Simulation summary

formula & system & experiment & method & remark & result \\
\hline
rhombohedral MgB9N(0001) on monoclinic CaGa4O7(100) & - & - & r²SCAN+rVV10 with HSE06 band edges & - & valence offset (film less substrate) 3.76 eV; conduction offset (film less substrate) 1.62 eV \\
cubic Mg2Si(111) on cubic Si(111) & - & Mg2Si on Si: Schottky barrier for electrons = 0.52 eV (heavily doped n-type, annealed 300 C, contact resistivity versus doping) & r²SCAN+rVV10 with HSE06 band edges & - & valence offset (film less substrate) 0.12 eV; conduction offset (film less substrate) -0.46 eV \\
cubic ZnSe2(100) on tetragonal NiF2(110) & - & - & r²SCAN+rVV10 with HSE06 band edges & - & valence offset (film less substrate) 2.83 eV; conduction offset (film less substrate) -1.51 eV \\
cubic V3Ge(100) on a tetragonal Ba2OTe(001) substrate & - & - & r²SCAN+rVV10 & - & shortest distance across 2.77 Å; interface dipole 1.34 eV \\
O as an interstitial at the interface of C54-TiSi2(311) on Si(111) & 1.3×10¹⁴ per cm² & - & r²SCAN & an idealized interface; this method failed its lab check & electron barrier 0.23 eV; hole barrier 0.55 eV \\
a-Al2O3–crystalline Ir interface, with 7 interfacial O atoms per nm² & - & - & r²SCAN & a learned potential made the glass; this method failed its lab check & effective work function 6.359 eV \\
rutile-type RuO2(100) on a monoclinic TaSe3(001) substrate & - & - & r²SCAN+rVV10 & - & work of separation 0.44 J/m²; shortest distance across 1.89 Å; contact potential 0.21 eV \\
rhombohedral RhF3(01-12) on an orthorhombic Si2N2O(110) substrate & - & - & r²SCAN+rVV10 & - & work of separation 2.09 J/m²; shortest distance across 1.75 Å; interface dipole 1.37 eV \\
tetragonal YSi2(103) on a M-GdNbO4(010) substrate & - & - & r²SCAN+rVV10 & this method failed a lab check: work of separation & work of separation 0.65 J/m² \\
Si(100)/Ni2Si interface, with Ag segregation & - & - & r²SCAN & - & interface energy 1.17 J/m² \\
tetragonal PdSe(110) on orthorhombic InPO4(010) & - & - & r²SCAN+rVV10 with HSE06 band edges & - & valence offset (film less substrate) 2.07 eV; conduction offset (film less substrate) -1.55 eV \\
substitutional Sn on the Si site at the CoSi2(001)/Si(001) interface, sevenfold structure & 1.69 × 10¹⁴ atoms per square centimeter & - & r²SCAN & a lone dopant may differ; an idealized interface; this method failed its lab check & electron barrier 0.47 eV; hole barrier 0.30 eV \\
cubic YB12(100) on a tetragonal SrTiN2(001) substrate & - & - & r²SCAN+rVV10 & this method failed a lab check: work of separation & work of separation 2.35 J/m² \\
Mo0.75W0.25S2 on MoSe2 & - & - & HSE06 with r²SCAN's spin-orbit shift & - & theoretical lower sheet's gap 1.795 eV; theoretical upper sheet's gap 2.064 eV \\
I4/mmm ZrAl3(001) on P-3m1 Rb2PtC2(10-10) & - & - & r²SCAN+rVV10 & this method failed a lab check: work of separation & work of separation 0.36 J/m² \\
HfTe2/1L WSe2 contact & - & - & r²SCAN+rVV10 & - & unrelaxed work of separation 0.265 J/m²; spacing 3.612 Å; work function of the contact 4.879 eV; change of vacuum level on adding the sheet -0.055 eV \\
NaCl-type LiI(100) on a hexagonal InGaO3(11-20) substrate & - & - & r²SCAN+rVV10 & - & work of separation 1.12 J/m²; shortest distance across 1.90 Å; interface dipole 0.26 eV \\
WRh3 on 4H-SiC(000-1) & - & - & r²SCAN & - & interface energy 0.24 J/m² \\
F-43m SiGe(110) on P-4m2 Si3Ge(112) [diamond structure (110)] & - & - & r²SCAN+rVV10 with HSE06 band edges & not checked against measurements & valence offset (film less substrate) 0.21 eV; conduction offset (film less substrate) 0.40 eV \\
AlSb(110)/NbNi3 interface & - & - & r²SCAN & - & interface energy 0.51 J/m² \\
AlGaN2(0001)/Pt2Sn3 interface & - & - & r²SCAN with HSE06 band edges & this method failed its lab check & electron barrier 1.24 eV; hole barrier 2.95 eV \\
Zn0.5Mg0.5S0.625Se0.375/Zn0.75Cd0.25S0.375Se0.625 interface, (001) orientation, at the in-plane lattice constant of GaAs & - & - & HSE06+SOC & - & electron barrier from the first layer into the second -0.497 eV; hole barrier from the first layer into the second -0.578 eV; theoretical first layer's gap 3.329 eV; theoretical second layer's gap 2.255 eV \\
W(110)/1L GaTe contact & - & - & r²SCAN+rVV10 with HSE06 band edges & this method failed a lab check: a barrier's change between two contacts, against spectra & electron barrier 0.705 eV; hole barrier 1.417 eV \\
AlGaAs2(001)/Pt7Cu interface & - & - & r²SCAN & - & interface energy -0.69 J/m² \\
a-Al0.9Be0.1O1.24N0.14/GaN & - & - & r²SCAN with hybrid band edges & a learned potential made the glass & hole barrier 1.165 eV \\
Ba0.5Sr0.5Hf0.5Sn0.5O3/SrZrO3 interface, (001) orientation, at the in-plane lattice constant of SrZrO3 & - & - & a dielectric-dependent hybrid+SOC & this method failed a lab check: barrier for electrons & electron barrier from the first layer into the second -0.625 eV \\
MoSi2(110)/Si(001) interface with Ni substituted for Mo & 1.12 × 10¹⁴ atoms per square centimeter & - & HSE & another sort of site lies lower; an idealized interface; the same calculation in r2SCAN failed its lab check & electron barrier 0.89 eV; hole barrier 0.26 eV \\
ZrS3/SnS2 bilayer & - & - & r²SCAN+rVV10 & - & binding energy 14.18 meV/Å²; spacing 3.418 Å; interface dipole -0.047 eV \\
tetragonal InGaP2(100) [zincblende (110)] on ferroelectric orthorhombic HfO2(110) & - & - & r²SCAN+rVV10 with HSE06 band edges & - & valence offset (film less substrate) 3.25 eV; conduction offset (film less substrate) -1.01 eV \\
HfNi2Si2 on β-Ga2O3(100) & - & - & r²SCAN with HSE06 band edges & this method failed its lab check & electron barrier 0.10 eV; hole barrier 4.08 eV \\
Zn0.5Mg0.5S0.0625Se0.9375/Cd0.3125Mg0.6875S interface, (001) orientation, at the in-plane lattice constant of Cd0.3125Mg0.6875S & - & - & HSE06+SOC & - & electron barrier from the first layer into the second -0.177 eV; hole barrier from the first layer into the second 0.807 eV; theoretical first layer's gap 2.901 eV; theoretical second layer's gap 3.532 eV \\
F-43m CdTe(110) on P-3m1 Pr2O2Se(01-11) & - & - & r²SCAN+rVV10 with HSE06 band edges & 4f levels left out & valence offset (film less substrate) 0.57 eV; conduction offset (film less substrate) -1.14 eV \\